Simulation summary

Formula  Symmetry  Case  Method  Refractive index at 589 nm with excitons  experiment
Mg2SSe  R-3m, No. 166  -  HSE06+BSE  2.608  -
cubic diamond (carbon)  -  +2.4% biaxial strain parallel to (110)  HSE06+BSE  2.544  unstrained C (diamond, Fd-3m): refractive index 2.42 (visible light)
InAl2P3  P3m1  -  HSE06+BSE  3.302  -
ZnGa2SiN4  I-42m  -  G0W0+BSE  2.248  -
magnesium metastannate (MgSnO3)  R32, No. 155  -  G0W0+BSE  1.948  -
Ge2N2O  Cmc21, No. 36  uniaxially strained by +2% along [010], zero transverse strain  HSE06+BSE  2.107  Ge2N2O (phase not stated): refractive index 1.8 (film, GeO2 layer nitrided by long ammonia anneal)
cubic perovskite potassium tantalate  -  optimized from Pm-3m input geometry  HSE06+BSE  2.419  refractive index 2.24 (cubic perovskite, at 633 nm, 298 K)
AlIn2LaO6  R-3, No. 148  -  G0W0+BSE  2.004  -
β-Si3N4  P63/m  +1% uniaxial strain along [0001]  HSE06+BSE  2.093  unstrained Si3N4 (β, P63/m): refractive index 2.02 (single crystal, at 589 nm, in the basal plane, immersion)
Al2N3Sc  Immm, No. 71  -  HSE06+BSE  2.568  -
anticotunnite lithium sulfide  -  -1.5% biaxial strain parallel to (100)  HSE06+BSE  2.391  -
Al2InN4Sc  Cm, No. 8  -  HSE06+BSE  2.641  -